Calculated properties

When Ru substituted on the Al site at the Al3Sc (L1₂) Σ11 (113)[1-10] symmetric tilt boundary (with 0.9 solute atoms per square nanometre) is calculated with RPBE (remark: not checked against measurements; the solute's site lies off the boundary plane), the segregation energy from the same sort of site in bulk Al3Sc (negative if bound) (most stable site) is 0.17 eV.

When an H atom (of a hydroxyl; nearest O at 0.966 and 2.24 Å; its O has Ga at 2.00 Å (which has 5 O), In at 2.38 Å (6 O)) at interstitial H (charge -1; as a hydroxyl; nearest metals Ga at 2.4 Å, Ga at 2.7 Å, Ga at 2.7 Å, In at 2.7 Å and In at 2.8 Å) in amorphous In-Ga-Zn-O (In:Ga:Zn = 1:3:2) is calculated with HSE06 on r2SCAN geometries (remark: such values missed their lab check, which had only other elements; a learned potential made the glass; metals trap two of the electrons, and in HSE06 such forms are almost never as stable as charge +1), the quadrupole coupling C_Q of ²H is 0.300 MHz and the field-gradient asymmetry η is 0.03.

When the band of the O-H stretch of hydrogen-bonded OH bonded to Si (one mode per cell) at the reacting site after the step O-HfCl2(OH)* + H2O → O-HfCl(OH)2* + HCl (earlier: HfCl4 binds at O-H and loses Cl as HCl, then H2O replaces the grafted group's Cl with OH, releasing HCl) on α-cristobalite SiO2(101) with 4.9 single silanols per nm² (1.6 nm² cell) is calculated with rev-vdW-DF2 (remark: not checked against measurements; the product may have lower forms), the infrared intensity (per cell, field normal to the surface) is 270 km/mol.

We ran optB88-vdW on rev-vdW-DF2 geometries on an ordered monolayer of the phosphonic acid C6H7O3P (R-PO(OH)2 → RPO3H* + ½ H2, R = phenyl) on bare WC(0001), ending in W (remark: this kind of calculation missed its lab check) and found that its packing density with the lowest energy per molecule (out of 3.42, 3.9 and 4.55) is 4.55 molecules/nm².

We ran HISS on the (Zn_{Si}–Si_{i}) defect complex in diamond cubic Si (Fd-3m) (total magnetic moment 0 μB for q = +2 and 1 μB for q = +1) (remark: it has rearranged away from the named sites) and found that its mass-weighted displacement ΔQ between the charge states (+2/+1) is 0.28 amu^½ Å and its largest displacement of an atom between the charge states (+2/+1) is 0.01 Å.

When the reaction Ir(CH2CHCH2)(CO)3(g) + 6 H2O(g) → Ir(s) + 3 CO2(g) + 3 CO(g) + 17/2 H2(g) is calculated with CCSD(T) with measured sublimation enthalpies, the reaction enthalpy at 298 K is 3.55 eV.

We ran DD-r2SCAN on Na_{Al} in wurtzite AlN (total magnetic moment 1 μB for q = -1 and 0 μB for q = -2) and found that its transition level above valence band (-1/-2) is 2.38 eV and its transition level below conduction band (-1/-2) is 4.26 eV.

When one Zn adatom at the triangular-microfaceted B step of the Cu(111) surface is calculated with GGA-PBEsol (remark: the same calculation in r2SCAN+rVV10 missed its lab check on metal adatoms), the adsorption energy at the step's foot, from the free atom (negative if bound) is -2.045 eV.

We ran r2SCAN+rVV10 on rescaled r2SCAN geometries on Cl_{i} in Ti2AlN (P63/mmc) (HCl and H2 partial pressures of 1 bar each, compound formation neglected) (remark: not checked against measurements) and found that its log10 of the solubility in Cl atoms per host atom (100 °C) is -43.0, its log10 of the solubility in Cl atoms per host atom (400 °C) is -26.4 and its log10 of the solubility in Cl atoms per host atom (800 °C) is -18.6.

We ran DFT-LDA on a parallel bilayer of H-WTe2 on SnS2 sliding from AbC AbA to AbC BcB stacking (stacking listed bottom to top, anions in uppercase, layers strained to a common in-plane lattice constant) (remark: not checked against measurements) and found that its lattice constant is 3.540 Å.

When the second transition structure along the aqueous reaction pathway for F⁻-mediated Ta–O scission in Ta2O5 modeled as a TaO(OH)2-OTaO(OH)2 cluster (1 further explicit water, etchant at 1 mol/L, a path on which the metal first binds the new group; at this point: Ta-O breaks) is calculated with B3LYP-D4/C-PCM, the Ta-O distance (bond to the leaving group) is 3.213 Å and the magnitude of the imaginary frequency is 64 cm-1.

When the gas-phase dissociation P(SiMe3)Cl2 → PCl2 + SiMe3 is calculated with r2SCAN-D4//ωB97X-D3(BJ) (remark: not checked against measurements), the bond dissociation energy at 0 K is 2.67 eV.